Computed values

Within PBE+rVV10L, ZnSb2 (Pa-3, no. 205) is found to have a calculated VBM–CBM gap of 0.00 eV.